Calculated properties

compound; space group; system; functional; remark; result
MgC₂ (magnesium carbide); P4₂/mnm, no. 136; -; PET-OMAD-S (machine-learned potential); -; atomic volume 13 Å³ per atom
Mg₂CdHgTe₄ (magnesium cadmium mercury telluride); P3m1, no. 156; (0001) in-plane biaxial strain of +2%; hybrid DFT (HSE06); -; theoretical energy band gap 1.2 eV
La3Y2LuSb3Bi3; Cm; -; PET-OMAD-S (machine-learned potential); -; "Voigt–Reuss–Hill shear modulus 18.24 GPa; Hill Young's modulus EH 48.83 GPa; highest Γ-point phonon frequency of the simulation cell 143.2 cm-1; νH 0.339; polycrystalline P-wave velocity 3.133 km s⁻¹; transverse acoustic velocity vT in polycrystalline form 1.548 km s⁻¹"
Rb2YScS4; P-3m1; -; DFT (PBEsol); -; "wavenumber of the lowest-lying optical phonon at the Brillouin zone centre (negative if imaginary) 53.46 cm-1; isotropic average of the lattice thermal conductivity tensor at room temperature 3.587 W m-1 K-1; lattice thermal conductivity perpendicular to the c axis at room temperature 4.263 W m-1 K-1; c-axis lattice thermal conductivity at room temperature 2.235 W m-1 K-1; directionally averaged lattice thermal conductivity at room temperature without isotope scattering 3.613 W m-1 K-1"
BaBi₂O₄ (barium bismuth oxide); C2/m, no. 12; (100) in-plane biaxial strain of +2.4%; rVV10; -; atomic volume 20 Å³ per atom
ZrV5Ga2N2; Amm2; -; DFT (r2SCAN); -; electronic DOS in a window of about ±0.2 eV centered on the Fermi energy 0.754 states/eV per atom
Y-Pt-Au compound YPtAu₂; P4/mmm, no. 123; -; DFT (PBEsol); without LO-TO splitting; maximum zone-center phonon frequency (no LO-TO splitting) 176 cm-1
Cu-Al compound Cu₂Al₃; P3̄m1, no. 164; +3.6% [112̄0]/[0001] shear strain; PET-OMat-S (machine-learned potential); -; wavenumber of the lowest-lying optical phonon at the Brillouin zone centre (negative if imaginary) 117.4 cm-1